cubic lithium sulfide, (110)-oriented surface, slab thickness = 8.1 Å; DFT-HSE06; ionization potential 6.11 eV